Calculated properties

AgNbSe3 (Cmcm, #63), (100) slab, t_film = 5.2 Å by r²SCAN+SOC => work function φ 5.48 eV
Nb2NiSi2 (Immm, #71), neutral Nb vacancy (VNb), calculated in a cell of 35 atoms by r2SCAN => mean outward NN displacement Δr around the defect -0.010 Å, maximum change in position of a host atom 0.122 Å